[hybrid DFT (HSE06)] Cd3HgS2Se2 (space group R3m), (11-20) surface, 10.5 Å film: calculated smallest direct gap = 1.917 eV
[DFT (PBEsol)] In₄Al₃P₆As (space group R3m, No. 160), neutral V(In) (site 2 of 4), 42-atom cell (remark: doubtful): M_tot per cell = 0.218 μ_B, highest spin moment of any atom = 0.035 μ_B
[r2SCAN+D3(BJ)] Zn7Al (space group C2/m), neutral Zn vacancy (next to 4 Al and 8 Zn), 32-atom cell: density of states N(E) averaged over approximately EF ± 0.4 eV = 0.300 states/eV per atom
[DFT (LDA)] MgNiN (space group P4/mmm), (110) surface, 13.2 Å film: WF = 4.36 eV
[hybrid DFT (HSE06)] MgCdZn4S6 (space group P3m1), neutral H interstitial, 36-atom cell (remark: doubtful): M_tot per cell = 0.500 μ_B, highest spin moment of any atom = 0.115 μ_B
[MS1] TiAl₁₂ (space group Im3̄, No. 204), (001) slab, 7.6 Å film: WF = 4.15 eV
[hybrid DFT (HSE06)] CaAg2Se2 (space group P-3m1), Cd substituting for Ag, 1 in 12: calculated width of the largest electronic gap close to EF = 1.241 eV, calculated gap between the highest occupied and lowest unoccupied levels = 0.000 eV
[HISS] TiPd₄Ni₃Ge₄ (space group P4̄2m, No. 111), (001) slab, 19.2 Å film (remark: doubtful: it includes the strain energy of another functional's geometry): E_surf = 0.92 J m⁻²
[hybrid DFT (HSE06)] Cu₂In₂Sb (space group C2/m, No. 12), (100) slab, 4.3 Å film: density of states N(E) averaged over approximately EF ± 0.2 eV = 0.638 states/eV per atom
[SevenNet-0 (machine-learned potential)] SrMg₂PtGa (space group I4mm, No. 107), (100) slab, 8.7 Å film: E_surf = 0.63 J m⁻²
[optB88-vdW] thortveitite-type Sc₂Ge₂O₇, C(Ge), 1 in 6 (remark: doubtful: it includes the strain energy of another functional's geometry): ΔE_sub = 2.53 eV
[DFT (PBEsol)] Ti₄CrCN₄ (space group R3m, No. 160), neutral V(C), 40-atom cell: density of states N(E) averaged over approximately EF ± 0.4 eV = 0.423 states/eV per atom, near-EF spin polarization = 5.01 %, M_tot per cell = 7.81 μ_B, highest spin moment of any atom = 1.983 μ_B
[SevenNet-l3i5 (machine-learned potential)] FePt₄ (space group I4/m, No. 87): bulk modulus B0 = 234 GPa
[r2SCAN+rVV10+SOC] Zn3Sn2O7 (space group Cmc21), Mg substituting for Zn (site 2 of 2), 1 in 12 (remark: doubtful: it includes the strain energy of another functional's geometry): ΔE_sub = -2.74 eV
[DFT (LDA)] Nb₃Si₂ (space group P4/mbm, No. 127): density of states N(E) averaged over approximately EF ± 0.2 eV = 0.673 states/eV per atom
[DFT (PBEsol)] CeTe₂ (space group P4/nmm, No. 129), neutral V(Te) (8-fold site), 24-atom cell: average displacement of first-nearest-neighbor atoms away from the defect site = -0.159 Å, largest displacement magnitude among host-lattice atoms = 0.368 Å
[DFT (r2SCAN)] NiCuAl (space group Cmcm), (001) surface, 3.8 Å film: average nearest-neighbor distance = 2.422 Å, film thickness t from the outermost nuclear positions = 2.016 Å, shortest interatomic contact = 2.410 Å
[r2SCAN+SOC] Sc₃Ru₃BP₂ (space group P6̄2m, No. 189), (101̄0) slab, 22.6 Å film: density of states N(E) averaged over approximately EF ± 0.2 eV = 0.321 states/eV per atom
[r2SCAN+rVV10] Cd₄MnSe₄Te (space group I4̄, No. 82), neutral V(Se), 30-atom cell, from the pure elements (remark: doubtful: it includes the strain energy of another functional's geometry): formation energy = 3.34 eV
[DFT (PBEsol)] RbLiZnO₂ (space group C2/m, No. 12): hole eff. mass (directional harmonic avg.) = 1.358 m0, modulus of rigidity (Hill average) = 30.67 GPa, Hill Young's modulus EH = 78.77 GPa, Poisson's ratio (Hill) = 0.284, longitudinal sound velocity vl (polycrystalline) = 4.662 km/s
[r2SCAN+SOC] PdPtSb₂ (space group P3̄m1, No. 164), neutral Pd(Sb), 36-atom cell: density of states N(E) averaged over approximately EF ± 0.4 eV = 0.476 states/eV per atom
[DFT (PBEsol)] Sn₅Si₂Ge₇ (space group R3m, No. 160), neutral V(Sn) (site 5 of 5), 42-atom cell (remark: doubtful: a label or description may not fit the structure that was computed): density of states N(E) averaged over approximately EF ± 0.4 eV = 0.207 states/eV per atom
[DFT (PBEsol)] NaNiO₂ (space group Pmmn, No. 59), (010) slab, 6.8 Å film (remark: doubtful): E_vac − E_VBM = 3.90 eV
[DFT (PBEsol)] AuAgF6 (space group R-3), Hg substituting for Au, 1 in 4 (remark: doubtful): reflectance at 589 nm = 40.17 %, index of refraction at 589 nm = 1.233, absorption index k at 589 nm = 1.805, absorption index k at 193 nm = 0.723
[DFT (PBEsol)] Ga2Sc3InN6 (space group P1) (remark: doubtful: it relaxed to a cell whose proportions differ from the given one's by over 8%): cell volume per atom = 13.4 Å³/atom
[DFT (r2SCAN)] Sr2Ru2O7 (space group I41/amd), N substituting for O (next to 4 Sr), 1 in 28: density of states N(E) averaged over approximately EF ± 0.4 eV = 0.314 states/eV per atom, near-EF spin polarization = -73.52 %, highest spin moment of any atom = 1.694 μ_B
[TPSS] Pb2SnS3 (space group Immm), (100) surface, 8.3 Å film: E_vac − E_VBM = 4.44 eV
[DFT (PBEsol)] Cu₂Cr₃SbS₈ (space group R3̄m, No. 166), neutral V(Cu), 28-atom cell, from the pure elements: formation energy = 1.06 eV
[PBEsol+D3(BJ)] Ga7P6As (space group R3m), Ge substituting for Ga (site 6 of 7), 1 in 21 (remark: doubtful): M_tot per cell = 0.000 μ_B, highest spin moment of any atom = 0.000 μ_B
[PBEsol+D3] Zn₂SnGeS₆ (space group R3, No. 146): effective mass of electrons = 0.14 m0
[r2SCAN+D3(BJ)] KHClI (space group Pm, No. 6): calculated width of the largest electronic gap close to EF = 4.575 eV, calculated gap between the highest occupied and lowest unoccupied levels = 4.575 eV
[DFT (PBEsol)] LiHSe (space group Cc, No. 9), neutral V(H), 72-atom cell: M_tot per cell = 0.977 μ_B, highest spin moment of any atom = 0.344 μ_B